C$_{5}$H$_{5}$ClN$_{2}$ (#14) / HSE06 / theoretical E$_{g}$^dir: 4.06 eV / theoretical band gap with SOC: 3.88 eV